Within PET-OMat-S (machine-learned potential), Sc3N2 [P-3m1] is found to have a lowest optical phonon at the zone centre (negative if imaginary) of 142.3 cm⁻¹.

Within PBEsol, In4AlP4Sb [Imm2] (+0.75% uniaxial strain along [010]) is found to have a lowest optical phonon at the zone centre (negative if imaginary) of 34.86 cm⁻¹.

Within SevenNet-0 (machine-learned potential), Cu₃Mg₂Ni [R-3m] is found to have a lowest optical phonon at the zone centre (negative if imaginary) of 84.70 cm⁻¹.

Within LDA, rocksalt OSr [Fm-3m] (-2.4% uniaxial strain parallel to [111]) is found to have a lowest optical phonon at the zone centre (negative if imaginary) of 220.4 cm⁻¹, a mean electronic relative permittivity of 3.882, a long-wavelength refractive index (mean over directions) of 1.970 and a birefringence (extraordinary less ordinary index) of -0.010. Experiment gives unstrained OSr (rock-salt, Fm-3m) an electronic permittivity of 3.45 and a refractive index of 1.88 (at 535 nm).

Within r2SCAN, Nb₄Si₄TaTi [P4/m] is found to have a lowest optical phonon at the zone centre (negative if imaginary) of 109.5 cm⁻¹.

Within HSE06, Cd₅SSeTe₃ [R3m] (-0.8% uniaxial strain parallel to [0001]) is found to have a lowest optical phonon at the zone centre (negative if imaginary) of 22.39 cm⁻¹.

W4Pd [Fmmm] was studied in r2SCAN, where its lowest optical phonon at the zone centre (negative if imaginary) equals -61.56 cm⁻¹.

S₅SeSn₆ [P-3m1] was studied in LDA, where its lowest optical phonon at the zone centre (negative if imaginary) equals 18.12 cm⁻¹.